When InGa4P5 (R3m) (-2% uniaxial strain along [0001]) is calculated with PBEsol (remark: doubtful), the mean clamped-ion dielectric constant is 10.80 and the directionally averaged long-wavelength refractive index is 3.286.
We ran r2SCAN+D3(BJ)-ATM on CaTlO6Br (P312) and found that its mean clamped-ion dielectric constant is 4.028 and its directionally averaged long-wavelength refractive index is 2.007.
When Ba2ZnWO6 (Fm-3m) is calculated with HLE16, the mean clamped-ion dielectric constant is 4.257, the directionally averaged long-wavelength refractive index is 2.063 and the birefringence (ne − no) is 0.000.
When Ca4AsSeSCl (I-4m2) is calculated with r2SCAN, the mean clamped-ion dielectric constant is 5.253 and the directionally averaged long-wavelength refractive index is 2.292.
When Li3SbTe4 (I-42m) is calculated with r2SCAN+D3(BJ)-ATM (remark: doubtful), the mean clamped-ion dielectric constant is 6.972 and the directionally averaged long-wavelength refractive index is 2.640.
When CsRbAgSb (Ama2) (+3% biaxial strain in the (001) plane) is calculated with PBEsol (remark: doubtful), the mean clamped-ion dielectric constant is 6.916 and the directionally averaged long-wavelength refractive index is 2.630.
We ran PBEsol on AgAuSnO2 (C2/c) (remark: doubtful) and found that its mean clamped-ion dielectric constant is 10.40 and its directionally averaged long-wavelength refractive index is 3.225.
We ran r2SCAN on Be5CdTe6 (P31m) and found that its mean clamped-ion dielectric constant is 7.010, its directionally averaged long-wavelength refractive index is 2.647 and its birefringence (ne − no) is 0.021.
When Pb6S3Se2Te (P3m1) is calculated with PBEsol (remark: doubtful), the mean clamped-ion dielectric constant is 11.81 and the directionally averaged long-wavelength refractive index is 3.436.
When cubic double perovskite Sr2AlTaO6 (+3% biaxial strain in the (110) plane) is calculated with BLYP, the mean clamped-ion dielectric constant is 4.228 and the directionally averaged long-wavelength refractive index is 2.056.
When CsTe (Pbam) is calculated with r2SCAN, the mean clamped-ion dielectric constant is 4.760 and the directionally averaged long-wavelength refractive index is 2.182.
We ran PBEsol on CdPb3Se2STe (Cm) (remark: doubtful) and found that its mean clamped-ion dielectric constant is 13.48 and its directionally averaged long-wavelength refractive index is 3.672.